Calculated properties

formula, space group, functional, formation energy [eV atom⁻¹], experiment
cubic AlLaO3, Pm-3m, DFT-r2SCAN, -3.62, La2Al2O6 (R-3c): formation enthalpy = -3588 kJ/mol (298 K)
GePb4C, #156, optB88-vdW, 0.54, -
Ti12In2SnSi, #187, DFT-r2SCAN, -0.29, -
LiBiO2, #166, DFT (LDA), -1.57, -